Computed values

[r2SCAN+SOC] Zr2CuSi4 [Cmcm], r2SCAN structure, axes c < a < b: ballistic conductance per area (across the (001) plane) = 0.353 ×10¹⁵ S/m², ballistic conductance per area (across the (100) plane) = 0.397 ×10¹⁵ S/m², ballistic conductance per area (across the (010) plane) = 0.168 ×10¹⁵ S/m², ballistic conductance per area (across the (110) plane) = 0.396 ×10¹⁵ S/m², ballistic conductance per area (across the (101) plane) = 0.334 ×10¹⁵ S/m², ballistic conductance per area (across the (011) plane) = 0.353 ×10¹⁵ S/m²
[ωB97M-V/SMD//B3LYP-D4 with no outer waters] monoanion [MoOF2(OH)2]⁻ in water solution, distorted trigonal bipyramidal, doublet: lowest Wiberg bond order from Mo to F = 0.53, highest Wiberg bond order from Mo to F = 0.54, Wiberg bond order from Mo to oxo = 1.79, Wiberg bond order from Mo to hydroxide = 0.70
[RPA@PBEsol//r2SCAN+rVV10] TiCl4 adsorbed on Ru(0001), with a quarter layer of O in hcp hollows (2×2), coverage 0.99 per nm², intact (remark: not checked against measurements; partly dissociated, with a bond stretched by over 18%; at best metastable, as a reacted form is lower in r2SCAN+rVV10; a bond of the surface opens): adsorption energy (negative if bound) = -2.55 eV
[scalar-relativistic CCSD(T)] neutral N atom interacting with a neutral Cr atom in vacuum, lowest electronic state found, relative to the separate atoms (remark: not checked against measurements): interaction energy (1.4 Å apart) = -2.786 eV
[LAK on r2SCAN geometries] In-Ga-Zn oxide (amorphous, 10:1:1 metal atomic ratio), In atom (neighbours O at 2.12, 2.13, 2.15, 2.19 and 2.37 Å; nearest metal In at 3.38 Å; 2.23 Å from the defect) at an O vacancy (charge +1; the missing O was bonded to 3 In; nearest metals In at 1.7 Å, In at 2.2 Å, In at 2.3 Å, In at 3.2 Å and In at 3.6 Å) (remark: a learned potential made the glass; this form is never the stable one in HSE06): net s spin on the atom (in its PAW sphere) = 0.005 electrons, net p spin on the atom (in its PAW sphere) = 0.009 electrons, net d spin on the atom (in its PAW sphere) = 0.008 electrons
[PBEsol ΔSCF on r2SCAN geometries] 4H-SiC [P63mc], Cl on C's site next to N on C's site, 4H polytype, charge 0, on the C site with 4 Si at 1.88 to 1.90 Å, atom: N with 3 Si at 1.74 to 1.78 Å, part of the defect (remark: such values missed their lab check): core-level N 1s binding-energy shift (relative to N on C's site at charge +1) = -1.90 eV
[LAK on r2SCAN geometries] InGaZnO4 (amorphous, quench rate = 270 K/ps), O atom (bonded to 1 Ga and 3 Zn at 1.83 to 2.15 Å), defect-free, quenched sample 8 (remark: such values missed their lab check; a learned potential made the glass): quadrupole coupling C_Q of ¹⁷O = -3.05 MHz
[B3LYP-D4/C-PCM] 3rd TS of Ge-O scission in GeO2 wet etching (etchant HF, water solvent, cluster model GeF3-OGe(OH)3), 3 further explicit waters, etchant at 1 mol/L, associative path; at this point: H transfer: Ge-O distance (bond to the leaving group) = 1.921 Å, magnitude of the imaginary frequency = 438 cm-1